{"compound": "hexagonal Nb₃C₂", "space_group": "P6₃/mmc, hexagonal", "method": "GGA-PBEsol", "E_form [eV atom⁻¹]": -0.4}
{"compound": "tetragonal ordered InP₀.₅Sb₀.₅", "space_group": "P-4m2, tetragonal", "method": "PBEsol+D3(BJ)-ATM", "E_form [eV atom⁻¹]": 0.0}
{"compound": "tetragonal MgSn₃Zn₂O₆", "space_group": "P4mm, tetragonal", "method": "rev-vdW-DF2", "density of states within about 0.4 eV of the Fermi energy [states/eV per atom]": 0.121}
{"compound": "orthorhombic Ba₂SrTi₃O₉", "space_group": "Pmm2, orthorhombic", "method": "MACE-MPA-0 (machine-learned potential)", "volume per atom [Å3/atom]": 13}
{"compound": "Co2CO", "space_group": "P-6m2", "method": "MS2", "density of states within about 0.2 eV of the Fermi energy [states/eV per atom]": 0.375, "Fermi velocity averaged over the Fermi surface [10⁵ m/s]": 1.529, "spin polarisation of the electronic states near the Fermi level [%]": -67.33, "maximum spin magnetic moment on a single atom [μ_B]": 1.196}
{"compound": "tetragonal Sr₂MnCoO₆", "space_group": "P4/mmm, tetragonal", "system": "-2% uniaxial deformation along [110]", "method": "GGA-PBEsol", "unit cell dimension a [angstrom]": 5.348, "lattice parameter c [angstrom]": 3.750, "calculated density [g/cc]": 5.965, "mean nearest-neighbour (NN) spacing [angstrom]": 2.028, "shortest bond length from Co to its first coordination sphere [angstrom]": 1.872, "first-shell Co bond distance (max.) [angstrom]": 1.936}
{"compound": "chalcopyrite AgGaS2", "space_group": "I-42d", "system": "+2% biaxial strain in the (001) plane", "method": "PET-OMat-S (machine-learned potential)", "strain energy E_s [meV atom⁻¹]": 2.907, "mean in-plane stress σ_∥ (positive = tensile) [GPa]": 1.123}
{"compound": "hexagonal Na₆CS", "space_group": "P-6m2, hexagonal", "method": "MACE-MPA-0 (machine-learned potential)", "volume per atom [Å3/atom]": 22}
{"compound": "tetragonal NaCuO", "space_group": "P4/mmm, tetragonal", "method": "MACE-MPA-0 (machine-learned potential)", "shear modulus (VRH average) [GPa]": 34.45, "modulus of elasticity (Hill average) [GPa]": 85.76, "highest Γ-point phonon frequency of the simulation cell [cm-1]": 715.8}
{"compound": "trigonal ordered Ga₀.₅Al₀.₅P", "space_group": "P3m1, trigonal", "system": "+0.8% uniaxial deformation along [0001]", "method": "PET-MAD-S 1.6 (machine-learned potential)", "lowest zone-center optical phonon frequency (negative if imaginary) [cm-1]": 98.32}
{"compound": "tetragonal Au₄ZrS₄", "space_group": "I-42m, tetragonal", "method": "PW91", "remark": "doubtful: it includes the strain energy of another functional's geometry", "E_form [eV atom⁻¹]": -0.3}
{"compound": "rhombohedral CaV₄O₈", "space_group": "R-3m, rhombohedral", "method": "GGA-PBEsol", "volume per atom [Å3/atom]": 12}